Task: estimate the r2SCAN result for Co₂Ni(110) surface [I4/mmm] (3.4 Å slab).
Answer: DOS near E_F (about ±0.2 eV) 0.799 states/eV per atom, DOS spin polarization near E_F -61.63 % and maximum local spin moment 1.976 μ_B

Task: estimate the BEEF-vdW result for a (110)-oriented slab of Co₂Pt (≈7-Å-thick layer, film plane {100} in the underlying cubic frame, outermost Co exchanged for Rh).
Answer: DOS near E_F (about ±0.2 eV) 1.321 states/eV per atom, DOS spin polarization near E_F -34.09 % and maximum local spin moment 1.922 μ_B

Task: estimate the MGGAC result for YFe₂BSi(100) surface [I4mm] (7.4 Å slab).
Answer: DOS near E_F (about ±0.2 eV) 0.383 states/eV per atom, DOS spin polarization near E_F 33.92 % and maximum local spin moment 2.715 μ_B

Task: estimate the r2SCAN result for Mg₂Cu₃P(10-10) surface [P6₃/mmc] (8.6 Å slab).
Answer: DOS near E_F (about ±0.2 eV) 0.173 states/eV per atom

Q: What does HISS give for Nb₂TiMoC₄(100) surface [I-4m2] (11.0 Å slab)?
A: The DOS near E_F (about ±0.2 eV) is 0.288 states/eV per atom.

Q: What does HSEsol give for Au₃In₂Sb(010) surface [Cmcm] (3.7 Å slab)?
A: The DOS near E_F (about ±0.2 eV) is 0.440 states/eV per atom.

Q: What does PBEsol give for Au₂Cu(001) surface [I4/mmm] (5.7 Å slab)?
A: The DOS near E_F (about ±0.2 eV) is 0.290 states/eV per atom.

Task: estimate the HSE06 result for YPd₂Si(10-10) surface [P6₃/mmc] (7.3 Å slab).
Answer: DOS near E_F (about ±0.2 eV) 0.591 states/eV per atom

Task: estimate the PBEsol result for LaAuZn₂(001) surface [Cmcm] (10.1 Å slab).
Answer: DOS near E_F (about ±0.2 eV) 0.746 states/eV per atom

Task: estimate the r2SCAN result for the (110) surface of CsCl-type NpAs [Pm-3m] (14.6 Å film).
Answer: DOS near E_F (about ±0.2 eV) 0.973 states/eV per atom, DOS spin polarization near E_F 83.78 % and maximum local spin moment 3.985 μ_B

Q: What does BEEF-vdW give for a (10-10) film of Mn2Ge (about 14 Å thick, with Ni for the outermost Mn)?
A: The DOS near E_F (about ±0.2 eV) is 0.859 states/eV per atom, the DOS spin polarization near E_F is 2.04 % and the maximum local spin moment is 2.719 μ_B.

Q: What does v2-sregTM give for theta-CuGa₂(001) surface [P4/mmm] (11.5 Å slab)?
A: The DOS near E_F (about ±0.2 eV) is 0.404 states/eV per atom.